Calculated properties

With DFT (r2SCAN), we obtain for InAuO (P4/mmm) (remark: doubtful: it relaxed to a cell whose proportions differ from the given one's by over 8%) a N(E) within ~0.2 eV of EF of 0.265 states/eV per atom and a mean magnitude of the group velocity on the Fermi surface of 5.565 10⁵ m/s.

Calculations on InAlN2 (I-42d) with DFT (PBEsol) yield a lattice constant a of 4.700 angstrom, a c-axis lattice parameter of 9.206 angstrom, a volumetric mass density of 5.547 g cm⁻³, an average distance from each atom to its closest neighbor of 1.965 angstrom, a shortest center-to-vertex distance in the Al coordination polyhedron of 1.900 angstrom and a distance from Al to its farthest first-shell neighbor of 1.900 angstrom.

With HSE06@PBE, we obtain for In2GaAl5N8 (P3m1) (+0.8% biaxial strain in the (0001) plane) a computed minimum vertical band gap of 2.048 eV.

Calculations on Ta2TiCN2 (Amm2) with PET-MAD-S 1.6 (machine-learned potential) yield a cell volume per atom of 11.4 Å^3/atom.

Calculations on PbBi (P-6m2) with DFT (PBEsol) yield a N(E) within ~0.2 eV of EF of 0.548 states/eV per atom, a mean magnitude of the group velocity on the Fermi surface of 11.51 10⁵ m/s and a relative energy vs. the Cmmm polymorph of -2.27 meV per atom.

Calculations on a two-dimensional crystal of BiSbSe3 with TPSS (remark: doubtful) yield an EA of 5.07 eV.

With LAK, we obtain for ordered In0.875Ga0.125N (P3m1) a hole effective mass mh* harmonically averaged over directions of 0.201 m0.

With DFT (PBE), we obtain for Tl2InGaSe4 (I-42m) (+1.5% [001] uniaxial strain) a total energy per atom referenced to zero strain of 1.292 meV per atom and a uniaxial tensile stress (negative in compression) of 0.990 GPa.

With DFT (PBEsol), we obtain for tetragonal WO3 (P4/nmm) a lowest Γ-point phonon frequency excluding acoustic modes (imaginary reported as negative) of -157.9 cm-1.

With revTPSS, we obtain for ZnSnO3 (C2/m) (remark: doubtful: it includes the strain energy of another functional's geometry) a ΔHf of -1.50 eV/atom.

With DFT (LDA), we obtain for Bi2Ru2O7 (Fd-3m) (under biaxial strain of -1% in the (110) plane) a computed Eg of 0.00 eV.

Calculations on Sn3CdO4 (C2/m) with rev-vdW-DF2 yield an average of the 2 shortest interatomic distances from the Cd site of 2.317 angstrom.